DFT results

Calculations on the gas-phase reaction Pb(NEtMe)2 → PbH(NEtMe) + MeN=CHMe with ωB97M-V//PBE0-D3(BJ) (remark: not checked against measurements) yield a reaction enthalpy at 298 K of 83.6 kJ/mol, a G(products) − G(reactants) at 298 K and 1 bar of 31 kJ/mol, a G(products) − G(reactants) at 500 K and 1 bar of -8 kJ/mol and a G(products) − G(reactants) at 700 K and 1 bar of -47 kJ/mol. Calculations on the gas-phase reaction between AlCl₃ and SiH₃ yielding AlCl₂ and SiH₃Cl by abstraction with PBE0-D3(BJ)//ωB97X-D3(BJ) yield an enthalpy of reaction at 298 K of 23.6 kJ/mol. With PBE0-D3(BJ), we obtain for the gas-phase reaction Sn(NEt2)4 + H2S → Sn(NEt2)3(SH) + HNEt2 (remark: not checked against measurements) a reaction enthalpy at 298 K of -73.9 kJ/mol and an entropy of reaction, ΔS_rxn (T = 298 K, P = 1 bar) of 57 J/(mol K). Calculations on the gas-phase oxidative addition Ir(acac)(cod) + NH3 → IrH(acac)(NH2)(cod) (acac: acetylacetonate, cod: 1,5-cyclooctadiene) with PBE0-D3(BJ)//ωB97X-D3(BJ) (remark: the same calculation in ωB97M-V missed its lab check on transition metals' reaction enthalpies; a species has a lower, rearranged form) yield an enthalpy of reaction at 298 K of 58.1 kJ/mol. Calculations on the gas-phase reaction Cu(acac)2 → Cu(acac)(CH3) + CH3C(O)CHCO (acac: acetylacetonate) with rev-vdW-DF2//PBE0-D3(BJ) (remark: not checked against measurements) yield a reaction enthalpy at 298 K of 230.8 kJ/mol. With r2SCAN+rVV10//PBE0-D3(BJ), we obtain for the gas-phase reaction SiI3OH → SiI2O + HI (remark: not checked against measurements) a reaction enthalpy at 298 K of 239.1 kJ/mol. Calculations on the gas-phase reaction Al(C2H5)2(MeCp) → Al(C2H5)(MeCp)(CH2) + CH3 with r2SCAN+rVV10//PBE0-D3(BJ) (remark: not checked against measurements) yield a reaction enthalpy at 298 K of 311.6 kJ/mol. With rev-vdW-DF2//PBE0-D3(BJ), we obtain for the gas-phase reaction Mo(N(CH3)2)4 → MoH(N(CH3)2)3 + CH3NCH2 (remark: not checked against measurements; a ground state's spin is unsure) a reaction enthalpy at 298 K of 188.7 kJ/mol. Calculations on the gas-phase reaction SiH(NMe2)3 + HF → SiHF(NMe2)2 + HNMe2 with ωB97M-V//PBE0-D3(BJ) (remark: not checked against measurements) yield a reaction enthalpy at 298 K of -88.8 kJ/mol, a G(products) − G(reactants) at 298 K and 1 bar of -100 kJ/mol, a G(products) − G(reactants) at 500 K and 1 bar of -108 kJ/mol and a G(products) − G(reactants) at 700 K and 1 bar of -116 kJ/mol. With r2SCAN-D4//ωB97X-D3(BJ), we obtain for the silylation channel of the gas-phase WO₂Cl₂ + Si₂H₆ reaction leading to WO₂(SiH₃)Cl + SiH₃Cl (remark: not checked against measurements) an enthalpy of reaction at 298 K of 38.9 kJ/mol. Calculations on the gas-phase reaction Ti(OMe)4 + H2 → TiH(OMe)3 + MeOH with CCSD(T)//PBE0-D3(BJ) (remark: not checked against measurements) yield a reaction enthalpy at 298 K of 137.7 kJ/mol. With r2SCAN-D4//ωB97X-D3(BJ), we obtain for the gas-phase ligand exchange In(CH3)3 + SiH3N(CH3)2 → In(N(CH3)2)(CH3)2 + SiH3CH3 (remark: not checked against measurements) an enthalpy of reaction at 298 K of -1.4 kJ/mol. Calculations on the gas-phase reaction Bi(vinyl)3 → BiH(vinyl)2 + C2H2 with r2SCAN-D4//PBE0-D3(BJ) (remark: not checked against measurements) yield a reaction enthalpy at 298 K of 163.1 kJ/mol. With PBE0-D3(BJ), we obtain for the gas-phase reaction WOCl3 → WCl3 + O (remark: not checked against measurements) a reaction enthalpy at 298 K of 651.1 kJ/mol and a ΔS_reaction (T = 298 K, P = 1 bar) of 130 J/(mol K). Calculations on the gas-phase reaction between Zn(CH₃)₂ and CH₃ yielding Zn(CH₂)(CH₃) and CH₄ by abstraction with ωB97M-V//ωB97X-D3(BJ) yield an enthalpy of reaction at 298 K of -19.5 kJ/mol, a reaction free energy ΔG at 100 °C and 1 bar of -18.9 kJ/mol, a reaction free energy ΔG at 200 °C and 1 bar of -18.6 kJ/mol, a reaction free energy ΔG at 300 °C and 1 bar of -18.2 kJ/mol and a reaction free energy ΔG at 400 °C and 1 bar of -17.7 kJ/mol. Calculations on the gas-phase reaction CH3NHCH2CH2N(CH3)CH3 → CH3N(CH3)CHCH2 + CH3NH2 with CCSD(T)//PBE0-D3(BJ) (remark: not checked against measurements) yield a reaction enthalpy at 298 K of 42.6 kJ/mol. Calculations on the gas-phase ligand exchange Ru(EtCp)(dmpd) + AlH3 → RuH(dmpd) + AlH2(EtCp) (dmpd: 2,4-dimethylpentadienyl) with PBE0-D3(BJ)//ωB97X-D3(BJ) (remark: not checked against measurements) yield an enthalpy of reaction at 298 K of 205.6 kJ/mol. With CCSD(T)//PBE0-D3(BJ), we obtain for the gas-phase reaction GeF4 + H2O → GeF3(OH) + HF (remark: not checked against measurements) a reaction enthalpy at 298 K of 8.7 kJ/mol. With ωB97M-V//ωB97X-D3(BJ), we obtain for the silylation channel of the gas-phase RhCl₃ + Si₂H₆ reaction leading to Rh(SiH₃)Cl₂ + SiH₃Cl (remark: not checked against measurements; a ground state's spin is unsure) an enthalpy of reaction at 298 K of -189.8 kJ/mol, a reaction free energy ΔG at 100 °C and 1 bar of -196.2 kJ/mol, a reaction free energy ΔG at 200 °C and 1 bar of -197.7 kJ/mol, a reaction free energy ΔG at 300 °C and 1 bar of -199.0 kJ/mol and a reaction free energy ΔG at 400 °C and 1 bar of -200.3 kJ/mol. Calculations on NbF₅ + SiCl₄ → NbClF₄ + SiCl₃F (gas-phase ligand exchange) with ωB97M-V//ωB97X-D3(BJ) (remark: not checked against measurements) yield an enthalpy of reaction at 298 K of -20.5 kJ/mol, a reaction free energy ΔG at 100 °C and 1 bar of -27.7 kJ/mol, a reaction free energy ΔG at 200 °C and 1 bar of -29.5 kJ/mol, a reaction free energy ΔG at 300 °C and 1 bar of -31.3 kJ/mol and a reaction free energy ΔG at 400 °C and 1 bar of -33.1 kJ/mol. With r2SCAN-D4//PBE0-D3(BJ), we obtain for the gas-phase reaction WBr4 + SiH4 → WHBr3 + SiH3Br (remark: not checked against measurements) a reaction enthalpy at 298 K of 42.2 kJ/mol. With r2SCAN-D4//ωB97X-D3(BJ), we obtain for the gas-phase reaction CH3C(O)OH + cyclo[OSiH2OSiH2OSiH2OSiH2] → CH3C(O)OSiH2OSiH2OSiH2OSiH2OH (second reactant: a molecular model of a siloxane ring of four Si; surface modeled: silica) (remark: not checked against measurements) an enthalpy of reaction at 298 K of -9.4 kJ/mol. Calculations on the gas-phase reaction In(iPr)Cl2 → InHCl2 + propene with ωB97M(2)//PBE0-D3(BJ) (remark: not checked against measurements) yield a reaction enthalpy at 298 K of 100.3 kJ/mol. With rev-vdW-DF2//PBE0-D3(BJ), we obtain for the gas-phase reaction Ti(N(CH3)2)4 → Ti(N(CH3)2)3 + N(CH3)2 (remark: not checked against measurements) a reaction enthalpy at 298 K of 339.3 kJ/mol. With PW6B95-D3(BJ)//ωB97X-D3(BJ), we obtain for WF₆ + SiH₂I₂ → WF₅I + SiH₂FI (gas-phase ligand exchange) (remark: not checked against measurements) an enthalpy of reaction at 298 K of -0.2 kJ/mol. Calculations on the gas-phase reaction Sn(NEtMe)4 + NH3 → Sn(NH2)(NEtMe)3 + HNEtMe with ωB97M(2)//PBE0-D3(BJ) (remark: not checked against measurements) yield a reaction enthalpy at 298 K of -0.2 kJ/mol. With rev-vdW-DF2//PBE0-D3(BJ), we obtain for the gas-phase reaction Ir(EtCp)(chd) → Ir(CH3)(chd) + cyclo[C(CH2)CHCHCHCH] (chd: 1,3-cyclohexadiene) (remark: not checked against measurements) a reaction enthalpy at 298 K of 301.5 kJ/mol. Calculations on the gas-phase reaction GaF3 + H2S → GaF2(SH) + HF with r2SCAN-D4//PBE0-D3(BJ) (remark: not checked against measurements) yield a reaction enthalpy at 298 K of -22.9 kJ/mol. Calculations on HfI₄ + Al(CH₃)₃ → Hf(CH₃)I₃ + Al(CH₃)₂I (gas-phase ligand exchange) with r2SCAN-D4//ωB97X-D3(BJ) (remark: not checked against measurements) yield an enthalpy of reaction at 298 K of 11.6 kJ/mol. Calculations on the gas-phase silylation TaI5 + Si2H6 → Ta(SiH3)I4 + SiH3I with PW6B95-D3(BJ)//ωB97X-D3(BJ) (remark: not checked against measurements) yield an enthalpy of reaction at 298 K of 26.7 kJ/mol. Calculations on the gas-phase reaction GeCl3(NEtMe) → GeHCl3 + MeN=CHMe with r2SCAN-D4//PBE0-D3(BJ) (remark: not checked against measurements) yield a reaction enthalpy at 298 K of 96.7 kJ/mol. Calculations on the abstraction Si₂H₆(g) + H(g) → SiH₃SiH₂(g) + H₂(g) with ωB97M-V//ωB97X-D3(BJ) yield an enthalpy of reaction at 298 K of -56.7 kJ/mol, a reaction free energy ΔG at 100 °C and 1 bar of -69.2 kJ/mol, a reaction free energy ΔG at 200 °C and 1 bar of -72.7 kJ/mol, a reaction free energy ΔG at 300 °C and 1 bar of -76.1 kJ/mol and a reaction free energy ΔG at 400 °C and 1 bar of -79.5 kJ/mol.